Formula	Symmetry	System	Functional	Remark	Result
amorphous InGaZnO4 containing an O_i defect	-	at a site where it rests at charge 0 as a peroxide ion, with O bonded to Ga at 1.85 Å, In at 2.28 Å, In at 2.29 Å, and O bonded to Zn at 1.96 Å, In at 2.22 Å	r2SCAN meta-GGA	a learned potential made the glass; not checked against measurements, and a related check on crystals missed; a single hole may be bound too weakly; one site in one model	E_CBM - E(0/1-) 0.73 eV; E_CBM - E(1-/2-) 0.96 eV; acceptor ionization energy (0/1-) 0.66 eV; E(1-/2-) - E_VBM 0.42 eV
Ru	P63/mmc	jump of one solute Ni atom into a neighboring Ru vacancy, 2.7 Å jump with fractional vector 1, 1, 0	r2SCAN meta-GGA	not checked against measurements	migration barrier 1.51 eV
amorphous Si3N4 with surface densities of 4.3 NH2 and 4.3 NH per nm²	-	reaction N-H* + Hf(MeCp)2Me(OMe) → N-Hf(MeCp)2(OMe)* + CH4 (Hf(MeCp)2Me(OMe) = methoxo(methyl)bis(methylcyclopentadienyl)hafnium) at a full inhibitor layer of butanal (bound by butanal → C4H8O*; 0.9 per nm²), cell footprint 1.16 nm²	HSE06-D3(BJ)//r2SCAN+rVV10	not checked against measurements; its edge-sharing tetrahedra may be unusually reactive; one patch of a glass that a learned potential made; the slab has a lower form	transition-state energy relative to the separated reactants -0.13 eV; activation energy from the adsorbed state 1.08 eV; shift of the transition-state energy by the inhibitor, inhibited less uninhibited surface, each at its best site -0.05 eV; ΔE, separated reactants → adsorbed products -2.01 eV; ΔE_rxn (separated reactants → separated products) -1.92 eV
SiO2 (amorphous, dried, strained exposed Si, 1.4 free OH/nm²)	-	reaction MoO2Cl2 → MoO2Cl2* (in which the surface's O-Si bond parts) at a full inhibitor layer of aniline (bound by aniline → C6H6N* + H*; 1.4 per nm²), cell footprint 1.45 nm²	optB88-vdW//r2SCAN+rVV10	not checked against measurements; one patch of a glass that a learned potential made; the slab has a lower form	transition-state energy relative to the separated reactants -0.13 eV; activation energy from the adsorbed state 0.65 eV; ΔE, separated reactants → adsorbed products -1.23 eV
the gas-phase oxidative addition RuCl4 + H2 → RuH2Cl4	-	-	ωB97M-V//ωB97X-D3(BJ)	spin-contaminated	transmission coefficient κ (Eckart tunneling, highest TS, 100 °C) 1; transmission coefficient κ (Eckart tunneling, highest TS, 200 °C) 1; transmission coefficient κ (Eckart tunneling, highest TS, 300 °C) 1; transmission coefficient κ (Eckart tunneling, highest TS, 400 °C) 1
MgCp2 adsorbed on Si(111), with one CH3 on each top Si atom	-	coverage 0.87 per nm², intact	r2SCAN+rVV10	-	smallest interatomic distance between non-bonded adsorbate H and surface H atoms 2.31 angstrom
W	Im-3m	Ge_W at the unstable stacking fault along the 1/2[11-1] slip path on (112)	RPBE on r2SCAN geometries	not checked against measurements	segregation energy at the site closest to the fault plane (negative = bound) -1.198 eV
aminated monoclinic HfO2(001), with 3.8 bridging NH2 and 3.8 bridging OH per nm², after adsorbing 7.6 HCl per nm²	-	removal of one surface atom as HfCl4(g), 1.05 nm² cell	rev-vdW-DF2//r2SCAN+rVV10	not checked against measurements; a rebuilt layer, which a real surface needn't reach; an upper bound; the starting surface has a lower form	lowest-energy removal cost among the sites examined, any ligands taken off the surface 3.12 eV
polar orthorhombic (Pca21) HfO2 with Lu on 3.12% of the cation sites and Nb on 3.12% of the cation sites	-	stress-free, one quasi-random Hf30LuNbO64 cell, single domain, axis 1 the long one and 3 along the polarization as counted from fluorite	r2SCAN meta-GGA	not checked against measurements	piezoelectric strain coefficient d33 -1.5 pm/V; piezoelectric strain coefficient d31 -4.2 pm/V; piezoelectric strain coefficient d32 -1.7 pm/V; piezoelectric strain coefficient d15 -3.4 pm/V; piezoelectric strain coefficient d24 6.9 pm/V; effective piezoelectric coefficient d33,f of a clamped film along c -3.18 pm/V
amorphous Al2O3 with 7.2 OH per nm²	-	bis(cyclopentadienyl)dihydridomolybdenum adsorbed on a full inhibitor layer of acetylacetone (enol) (bound by Hacac + OH* → C5H7O2* + H2O; 3.6 per nm²), 1.11 nm² cell, gas at 10 Pa	transition-state theory on rev-vdW-DF2//r2SCAN+rVV10	not checked against measurements; one patch of a glass that a learned potential made; the slab has a lower form; with estimated vibrations	common logarithm of the fraction of sites occupied by the intact molecule at equilibrium at 250 °C, disregarding reactions -8.5
bare Cu(111)	-	reaction HfCp2Cl2 → Hf(C5H5)2Cl* + Cl* (HfCp2Cl2 = dichlorobis(cyclopentadienyl)hafnium) at a full inhibitor layer of acetic acid (bound by AcOH → C2H3O2* + ½ H2; 6.7 per nm²), less one molecule per cell,, 1.48 nm² cell, gas at 10 Pa	transition-state theory on rev-vdW-DF2//r2SCAN+rVV10	not checked against measurements; a product has no bond to the surface, and might desorb; the inhibitors move aside, over an unknown barrier; the product can fall back, so it assumes a further step that takes 1 s; with estimated vibrations	lg(r_net / s⁻¹) per site, competing pathways excluded, T = 150 °C -24.8; lg(r_net / s⁻¹) per site, competing pathways excluded, T = 250 °C -22.6; lg(r_net / s⁻¹) per site, competing pathways excluded, T = 350 °C -21.1
wurtzite AlN with La on 8.33% of the cation sites	-	(0001) film at -2% biaxial strain, one quasi-random Al44La4N48 cell, single domain	DFT-LDA	not checked against measurements	e33 1.32 C/m2; e31 -0.73 C/m2; e15 -0.65 C/m2; e31,eff of a substrate-clamped thin film -1.16 C/m2
reaction Ti(CH3)Cl3(g) + 7/2 SiH3N(CH3)2(g) → TiSi2(s) + 7/2 CH3NCH2(g) + 3/2 SiCl2(g) + 13/2 H2(g) + CH4(g)	-	-	ωB97M-V with measured sublimation enthalpies and rev-vdW-DF2's formation energy of the solid	this method missed its lab check	ΔH_rxn(298 K) 4.87 eV
CH3C(CH)O* + O* → CH3C(C)O* + OH* step on the (110) surface of Mo	-	-	r2SCAN+rVV10//rev-vdW-DF2	the same calculation in rev-vdW-DF2 missed its lab check	barrier height from the separately adsorbed reactants 1.33 eV
reaction Ir(MeCp)(cod)* + O* → Ir(cyclo[C(CH2)CHCHCHCH])(cod)* + OH* on Ir(211)	-	cod: 1,5-cyclooctadiene	harmonic transition-state theory on optB88-vdW//rev-vdW-DF2	the same calculation in rev-vdW-DF2 missed its lab check on barriers	log10 of the forward rate constant in s⁻¹ at 200 °C, per site at unit coverages -2.9; log10 of the forward rate constant in s⁻¹ at 300 °C, per site at unit coverages -0.2; log10 of the forward rate constant in s⁻¹ at 400 °C, per site at unit coverages 1.7; log₁₀(k_−1/s⁻¹), reverse step, per site with θ = 1 for each reacting adsorbate, T = 300 °C -5.3
fcc Ag Σ59(7-13)/[11-2] symmetric tilt boundary	-	-	r2SCAN meta-GGA	not checked against measurements	separation energy per unit area with respect to the crystal's relaxed free surfaces 1.63 J m-2; single-crystal cleavage work parallel to the boundary planes 2.21 J m-2
near-interfacial V_O defect with one N atom added, a-SiO2 on a-InGaZnO4	-	3.3 Å from interface 1 on the amorphous InGaZnO4 side	r2SCAN meta-GGA	one site in one model; one charge is only metastable; the glass itself may hold the carrier; the passivant doesn't stay bonded at the defect; includes a wider rearrangement of the stack; an unsure charge correction; its depth differs with its charge; the same calculation in HSE06 missed its lab check	+4/+3 trap level above the valence band edge of amorphous InGaZnO4 1.57 eV
gas-phase reaction Co(CO)2(NO)(py) → Co(CO)2(NO) + pyridine	-	py: pyridine	a collision-limit estimate on ωB97M-V//PBE0-D3(BJ)	not checked against measurements; spin-contaminated	common logarithm of an upper bound on the high-pressure-limit rate constant in s⁻¹ at 200 °C 7.5; common logarithm of an upper bound on the high-pressure-limit rate constant in s⁻¹ at 300 °C 9.5; common logarithm of an upper bound on the high-pressure-limit rate constant in s⁻¹ at 400 °C 10.9
one O-for-Al substitution 5.4 Å deep in Al3Ti(110) with Al termination	-	oxygen relaxes away from the ideal site	BEEF-vdW on rescaled rev-vdW-DF2 geometries	the same calculation in rev-vdW-DF2 missed its lab check on pure metals	substitution energy of O for Al (O referenced to gas-phase H2O minus H2, Al to solid Al) 1.73 eV
wurtzite GaN co-doped with Li (4.17% of cation sites) and Nb (4.17% of cation sites)	-	fully relaxed, single Ga44Li2Nb2N48 SQS	DFT-LDA	not checked against measurements	static k value perpendicular to the c-axis at fixed strain 10.44; static relative permittivity ε_r along c at constant strain 11.90
thermal ALD of RhAl on Al/Rh-terminated RhAl(110) from RhCp(CO)2, then AlCl3, then H2	-	doses: 10 Pa for 2 s then 100 Pa for 10 s then 100 Pa for 10 s, with 5 s purges	a mean-field microkinetic model on RPBE//rev-vdW-DF2 (worse than guessing on published processes)	this model missed its lab check; the model has no sink for the precursor's carbon, so any that stays limits growth; self-limited growth	net Al growth per cycle at 300 °C 1.4 atoms/nm²; net Rh growth per cycle at 300 °C 1.8 atoms/nm²
β-Ga2O3	-	defect pair of an interstitial hydrogen atom and fluorine at the oxygen position, charge 0, at a 3-fold site of O, C1 symmetry, atom: the defect's H, with 2 Ga as neighbours	r2SCAN meta-GGA	-	bond angle θ(Ga-H-Ga) 105 degrees
rutile-type TiO2(110) slab with 3.5 HBr per nm² adsorbed on its originally bare surface	-	removal of one surface atom as TiBr4(g), simulation cell with a 1.15 nm² cross-section parallel to the surface	HSE06//r2SCAN+rVV10	not checked against measurements; an upper bound; sensitive to the slab's thickness	lowest-energy removal cost among the sites examined, any ligands taken off the surface 3.37 eV
an O vacancy holding one H in amorphous In-Ga oxide (In:Ga = 2:1)	-	-	r2SCAN meta-GGA	a learned potential made the glass; not checked against measurements; leaves out levels buried in the valence band; some of its traps are shallow in r2SCAN, and may ionise in a larger cell	σ(occupied KS defect level) over sites, q = -1 0.30 eV
substitutional nitrogen impurity (N_O) in amorphous In-Ga-Zn-O of composition In:Ga:Zn = 1:3:2	-	O site, original bond lengths Ga–O 1.79 Å, Zn–O 1.94 and 2.10 Å, In–O 2.41 Å	DD-PBE0	a learned potential made the glass; not checked against measurements, and a related check on crystals missed; a single hole may be bound too weakly; one site in one model	E_CBM - E(0/1-) 1.49 eV; acceptor ionization energy (0/1-) 2.47 eV
slab model of the orthorhombic Pca21 ZrO2 (001) surface (free-standing, 8 cation layers)	-	27 Å² surface cell, each face with 2 O replaced at 2 F per O, polar along [001], faces identified by polarization as cut	PBEsol on r2SCAN+rVV10 geometries	not checked against measurements	energy of the uncleaved crystal above the bulk monoclinic phase (space group P21/c) 52.3 meV per cation
PbZrO3	Pbam	Gd on Zr's site	r2SCAN meta-GGA	this charge state isn't settled	distance between Gd and its nearest neighbor O in the +1 charge state 2.20 angstrom; Gd off-site displacement, q = +1 0.07 angstrom; distance between Gd and its nearest neighbor O in the -1 charge state 2.20 angstrom; Gd off-site displacement, q = -1 0.04 angstrom
rhombohedral YOF	-	phosphorus at the oxygen position	G0W0 from r2SCAN + r2SCAN relaxation energies	the host's gap may be too narrow; not converged with the cell's size; not checked against measurements	E(1+/1-) - E_VBM 3.86 eV